{"compound": "HfSc2Ru3", "space_group": "P4/mmm", "method": "MACE-MPA-0 (machine-learned potential)", "B0 [GPa]": 154}
{"compound": "Zr4GaSi", "space_group": "I422", "method": "MACE-MPA-0 (machine-learned potential)", "B0 [GPa]": 108}